Calculated properties

formula  space group  system  functional  remark  result
clean (001)-oriented C54 TiSi2 surface  -  Cl atom (bonded to Ti of the surface) of reacted TaCl5 (split into Cl4Ta (on Si and Ti) and Cl (on Ti)), adsorbed at a surface density of 0.64 × 10¹⁴ per cm²  RPBE ΔSCF on r2SCAN+rVV10 geometries  its lab check passed, but had no case like this; the thin slab distorts; the surface is metastable, as it has a lower form; other products may be lower  Cl 2p3/2 core-level binding energy relative to EF (calibrated against one experimental peak) 198.09 eV
Mo(110) with 5.4×10¹⁴ Cl/cm² on its terrace  -  etch step *MoOCl2 + *Cl → MoOCl3(g) (the Mo is an adatom, and takes Cl from the terrace), 1.12 nm² surface cell  rev-vdW-DF2//r2SCAN+rVV10  not checked against measurements; the open-shell product is less sure; the saddle may be that of another motion  overall activation barrier including product desorption (maximum energy increase from any state to a subsequent one) 4.68 eV
metallic rhodium (Rh)  #225  free-standing (100) slab, 0.76 nm thick,, 4 atomic planes, ordered array of 6.9 Cl adatoms per nm² on the upper surface, at 300 K, current flow in the [011] direction  RPBE on rescaled r2SCAN geometries  not checked against measurements  ballistic-limit G/W (chemical potential shift Δμ = -0.2 eV) 16.2 G₀/nm; ballistic-limit G/W (chemical potential shift Δμ = -0.1 eV) 14.8 G₀/nm; ballistic-limit G/W (chemical potential shift Δμ = +0.1 eV) 11.7 G₀/nm; ballistic-limit G/W (chemical potential shift Δμ = +0.2 eV) 10.8 G₀/nm
alpha-aluminium oxide  #167  Ga_Al, charge -1, spin 1/2, about C3 symmetry, nucleus: O with 4 Al at 1.82 to 2.03 Å, 4.2 Å from the atom with the most spin, mean of 3 alike  r2SCAN on HSE06 geometries  this charge is never the stable one; in a test radical the isotropic part was over 25% off the all-electron value  a_iso(¹⁷O) -11.3 MHz; A_dip(¹⁷O) (A∥ = A_iso + 2A_dip) -0.68 MHz
gas-phase dissociative electron attachment e⁻ + Hf(CH2SiMe3)Cl3 → HfCl3⁻ + CH2SiMe3  -  -  r2SCAN-D4//ωB97X-D3(BJ)  not checked against measurements  thermodynamic threshold (T = 0 K) 2.26 eV
bare Au(111) surface  -  ordered monolayer of the thiol C11H25NS (R-SH → RS* + ½ H2, R = 11-aminoundecyl)  rev-vdW-DF2  this kind of calculation missed its lab check; without the metal adatoms that real thiolates bind; without the herringbone reconstruction  energetically most favorable coverage on a per-molecule basis (out of 3.92, 4.58 and 5.49) 4.58 molecules/nm²
a single Mo adatom on Ru(0001) with Sn in a quarter of its top layer  -  -  DFT-PBEsol  the added element's arrangement is assumed  shortest distance to an Ru atom at the most stable adsorption site 2.32 Å; zad − z_top(clean) at the lowest-energy site 1.13 Å; Bader charge at the lowest-energy site 0.43 e; adatom local spin magnetic moment, magnitude, by Hirshfeld analysis at the energetically most favourable site 0.00 μB
α-cristobalite SiO2(101) at a surface fluorine density of 4.9 nm⁻²  -  etch step (*O)SiF3 + H(g) → *O• + SiHF3(g) (H• breaking the last Si-O back bond, from the Si side; once the site has reacted with 2 HF), 1.63 nm² surface cell  r2SCAN+rVV10  not checked against measurements  initial-state adsorption energy E_ads (negative values indicate binding) -0.04 eV; reaction energy from the separated reactants to the separated products 2.00 eV; ΔE_rxn (separated reactants → adsorbed products, before desorption) 1.57 eV; energy of the desorbed gaseous product relative to its adsorbed state 0.43 eV
three-coordinated Si defect (2 × Si, 1 × O neighbors) near the interface of Si(001) with a SiO2/Hf0.5Zr0.5O2 stack, SiO2 next to the Si  -  distance from interface 1 0.6 Å, within Si, upper (001) face adjoining SiO2  DFT-HSE06  one site in one model  net magnetic moment (spin only) in charge state 0 1 μB; shortest bond distance from the Si atom, to a neighbouring O, charge state 0 1.659 Å; atomic charge of Si in the intrinsic atomic orbital basis, charge state 0 0.52 e; Hirshfeld spin population of the most spin-polarized atom, Si, charge state 0 0.55 μB
dissociative electron attachment to gas-phase CoH yielding H⁻ and Co  -  -  ωB97M-V//ωB97X-D3(BJ)  not checked against measurements  thermodynamic threshold (T = 0 K) 2.07 eV
the reaction Al(C2H5)3* + Ti(N(CH3)2)2Cl2* → Al(C2H5)3Cl* + Ti(N(CH3)2)2Cl* on Al-terminated γ-TiAl(110)  -  -  RPBE//rev-vdW-DF2  close to its periodic image, so may depend on the cell's size; further bonds break past the saddle  activation energy Ea (reference: reactants adsorbed separately) 1.15 eV
cyclo[CH(SiI3)CHCHCHCH]/TaSi2(10-12) adsorption system (Si-terminated surface)  -  -  RPBE//rev-vdW-DF2  the same calculation in rev-vdW-DF2 missed its lab check  E_ads (negative if bound) 0.14 eV; ΔE_form (ref. HI(g), SiH4(g), CH4(g), H2(g)) 5.01 eV
monoclinic (P21/c) ZrO2  -  clamped to the polar phase's (011) plane at +3% biaxial strain, in its own lowest orientation  r2SCAN+rVV10  not checked against measurements  orientationally averaged static dielectric constant, clamped cell 22.2; static permittivity normal to the film (at fixed strain, with its long axis at about 45° to the film's normal, its twofold axis in the film's plane and the normal within its obtuse angle) 22.8; average ion-clamped dielectric constant ε∞ 5.09; smallest principal value of εr^S (static) 19.1; intermediate principal low-frequency dielectric constant at constant strain, ionic plus electronic 23.7; largest principal static dielectric constant at fixed strain 23.8
isolated neutral Ga–Tl diatomic system  -  lowest-energy state found, classical scattering from the repulsive branch, as a function of c.m. collision energy  scalar-relativistic LDA  not checked against measurements  σm at 100 eV 4.79 Å²; σm at 300 eV 3.13 Å²; σm at 1000 eV 1.77 Å²; σm at 3000 eV 0.979 Å²
bare Co(0001) surface  -  ordered monolayer of the alkyne C6H10 (R-C≡CH → RCC* + ½ H2, R = butyl), 5.44 molecules/nm², 2 per cell  r2SCAN+rVV10 on rev-vdW-DF2 geometries  not checked against measurements  SAM formation energy per molecule vs the unfunctionalized surface and gas-phase precursor (negative if exothermic) -2.13 eV; WF of the uncoated surface 5.11 eV
non-crystalline In–Ga–Zn oxide with [In]:[Ga]:[Zn] = 4:1:1  -  O atom (bonded to 2 In, 1 Ga and 1 Zn at 1.97 to 2.23 Å), pristine structure from quench run 4  LAK on r2SCAN geometries  such values missed their lab check; a learned potential made the glass  oxygen-17 quadrupolar coupling C_Q -2.16 MHz